With LDA+U, we obtain for Ba2FeTaO6 (space group P4/mmm, #123) (under uniaxial strain of -4.5% in the [110] direction) (remark: not the ground state) a N(E) within ~0.2 eV of E_F of 0.086 states/eV per atom, a spin polarization P close to the Fermi level of -44.80 % and a largest local magnetic moment (spin contribution) of 4.130 μ_B.